{"compound": "Zr2Ga", "space_group": "I4/mcm, No. 140", "system": "(111) face", "method": "DFT (r2SCAN)", "specific surface energy [J m-2]": 1.9}
{"compound": "chalcopyrite ZnGeP2", "space_group": "I-42d", "system": "(211) surface", "method": "r2SCAN+rVV10", "specific surface energy [J m-2]": 1.1}
{"compound": "Sc2Ni3Ge5", "space_group": "Cmc2_1, No. 36", "system": "(041) face, spin-paired calculation", "method": "DFT (r2SCAN)", "specific surface energy [J m-2]": 1.1}
{"compound": "La2InGe2", "space_group": "P4/mbm, No. 127", "system": "(201) face", "method": "DFT (r2SCAN)", "specific surface energy [J m-2]": 0.8}
{"compound": "A15 Ti3Au", "system": "(321) face", "method": "DFT-PBEsol", "specific surface energy [J m-2]": 2.4}
{"compound": "ordered ScSe0.5S0.5", "space_group": "R3m, No. 160", "system": "(01-15) face", "method": "DFT (r2SCAN)", "specific surface energy [J m-2]": 0.8}
{"compound": "xenotime YPO4", "system": "(310) face", "method": "DFT (r2SCAN)", "specific surface energy [J m-2]": 0.9}
{"compound": "LiAlTiO4", "space_group": "Imma, No. 74", "system": "(110) face", "method": "DFT (r2SCAN)", "remark": "may be polar", "specific surface energy [J m-2]": 1.3}
{"compound": "Nd5Co2O12", "space_group": "C2/m, No. 12", "system": "(11-2) face", "method": "DFT (r2SCAN)", "specific surface energy [J m-2]": 0.8}
{"compound": "Zr5Rh", "space_group": "Cmcm, No. 63", "system": "(001) face", "method": "DFT (r2SCAN)", "specific surface energy [J m-2]": 1.8}
{"compound": "TiGeF6", "space_group": "Fm-3m, No. 225", "system": "(111) face", "method": "DFT (r2SCAN)", "remark": "perhaps lowered by a distortion", "specific surface energy [J m-2]": 0.0}
{"compound": "Mg2CdSe3", "space_group": "Cc", "system": "(33-1) surface", "method": "DFT (r2SCAN)", "specific surface energy [J m-2]": 0.5}
{"compound": "SrBi6V4O20", "space_group": "P-1, No. 2", "system": "(001) face", "method": "DFT (r2SCAN)", "specific surface energy [J m-2]": 0.5}
{"compound": "CaAg2Cd9", "space_group": "I4_1/amd, No. 141", "system": "(110) face, a different cut", "method": "DFT (r2SCAN)", "specific surface energy [J m-2]": 0.7}
{"compound": "HgCr2S4", "space_group": "Fd-3m", "system": "(111) surface", "method": "DFT (r2SCAN)", "specific surface energy [J m-2]": 0.9}
{"compound": "C4N4S3", "space_group": "P2_1/m, No. 11", "system": "(001) face", "method": "r2SCAN+rVV10", "specific surface energy [J m-2]": 0.1}
{"compound": "rutile SnO2", "space_group": "P4_2/mnm, No. 136", "system": "(110) face", "method": "DFT (r2SCAN)", "specific surface energy [J m-2]": 1.4}
{"compound": "Dy6Mn23", "space_group": "Fm-3m, No. 225", "system": "(100) face", "method": "DFT (r2SCAN)", "specific surface energy [J m-2]": 1.5}
{"compound": "Sr4FeIrO8", "space_group": "Cmmm", "system": "(010) surface", "method": "DFT (r2SCAN)", "specific surface energy [J m-2]": 0.8}
{"compound": "K3SbO4", "space_group": "P2/c, No. 13", "system": "(021) face", "method": "DFT (r2SCAN)", "specific surface energy [J m-2]": 0.4}
{"compound": "NaBaBS3", "space_group": "P21/c", "system": "(010) surface", "method": "r2SCAN+rVV10", "specific surface energy [J m-2]": 0.5}
{"compound": "Ti10Ga3Sb3", "space_group": "Fmm2, No. 42", "system": "(011) face", "method": "DFT (r2SCAN)", "specific surface energy [J m-2]": 1.8}
{"compound": "TlBi2F7", "space_group": "P2_1/c, No. 14", "system": "(011) face", "method": "DFT (r2SCAN)", "specific surface energy [J m-2]": 0.2}
{"compound": "VMnB3", "space_group": "Cmcm, No. 63", "system": "(111) face", "method": "DFT (r2SCAN)", "specific surface energy [J m-2]": 2.6}
{"compound": "YMn2Ge2", "space_group": "I4/mmm, No. 139", "system": "(103) face", "method": "DFT (r2SCAN)", "specific surface energy [J m-2]": 1.0}
{"compound": "TaV5C3", "space_group": "C2/m, No. 12", "system": "(10-1) face", "method": "DFT (r2SCAN)", "specific surface energy [J m-2]": 3.1}
{"compound": "MgAl2SnN4", "space_group": "I-42m, No. 121", "system": "(110) face", "method": "DFT (r2SCAN)", "specific surface energy [J m-2]": 2.1}
{"compound": "RbInBr2", "space_group": "R-3m, No. 166", "system": "(11-26) face", "method": "r2SCAN+rVV10", "remark": "perhaps lowered by a distortion", "specific surface energy [J m-2]": 0.2}
{"compound": "Nb8Mn", "space_group": "I4/mmm, No. 139", "system": "(411) face", "method": "DFT (r2SCAN)", "specific surface energy [J m-2]": 2.4}
{"compound": "Ti5NbC6", "space_group": "C2/m, No. 12", "system": "(131) face", "method": "DFT (r2SCAN)", "specific surface energy [J m-2]": 1.7}
{"compound": "half-Heusler ZrNiSn", "system": "(110) face, spin-paired calculation", "method": "DFT (r2SCAN)", "specific surface energy [J m-2]": 2.0}
{"compound": "Sr(OH)2", "space_group": "Pnma, No. 62", "system": "(100) face", "method": "DFT (r2SCAN)", "specific surface energy [J m-2]": 0.3}